Computed values

Q: What does PBEsol+D3(BJ) give for Cu (space group Fm-3m)?
A: The density of states within about 0.2 eV of the Fermi level is 0.298 states/eV per atom and the mean Fermi velocity is 10.94 10⁵ m/s.

Q: What does GGA-PBE give for a (111) film of Ag (about 9 Å thick, with Pd for the outermost Ag)?
A: The density of states within about 0.2 eV of the Fermi level is 0.536 states/eV per atom.

Q: What does GGA-PBEsol give for a (001) thin film of NbH (~8 Å thick, outermost H replaced by Cl)?
A: The density of states within about 0.2 eV of the Fermi level is 1.137 states/eV per atom.

Q: What does DFT-LDA give for the (010) WHfO4 surface (space group Cmmm, #65) (d_slab = 7.0 Å)?
A: The density of states within about 0.2 eV of the Fermi level is 0.712 states/eV per atom.

Q: What does GGA-PBE give for CoNiSi4 (space group P4/mmm)?
A: The density of states within about 0.2 eV of the Fermi level is 0.186 states/eV per atom.

Q: What does GGA-PBE give for the (100) VZrSi2 surface (space group Pmn21, #31) (d_slab = 7.3 Å)?
A: The density of states within about 0.2 eV of the Fermi level is 0.840 states/eV per atom.

Q: What does DFT-LDA give for a (110) thin film of HgPd (film thickness ~11 Å)?
A: The density of states within about 0.2 eV of the Fermi level is 0.352 states/eV per atom.

Q: What does WC give for the (001) Mo surface (space group Im-3m, #229) (d_slab = 4.7 Å)?
A: The density of states within about 0.2 eV of the Fermi level is 2.253 states/eV per atom.

Task: estimate the optB86b-vdW result for the (111) surface of L12 MnPt3 (space group Pm-3m) (11.2 Å film) (remark: doubtful).
Answer: density of states within about 0.2 eV of the Fermi level 0.928 states/eV per atom

Q: What does PBE+D3(BJ) give for an ultrathin sheet of BVCGe (space group R3m, #160) (layer count 1)?
A: The density of states within about 0.2 eV of the Fermi level is 0.411 states/eV per atom.

Q: What does GGA-PBEsol give for the (010) NbTiSi4 surface (space group Amm2, #38) (d_slab = 5.3 Å)?
A: The density of states within about 0.2 eV of the Fermi level is 0.661 states/eV per atom.

Q: What does r²SCAN give for a (110) thin film of CoFe (~10 Å thick, outermost Co replaced by Mn)?
A: The density of states within about 0.2 eV of the Fermi level is 0.650 states/eV per atom, the spin polarisation near the Fermi level is -52.01 % and the largest spin moment on one atom is 3.537 μB.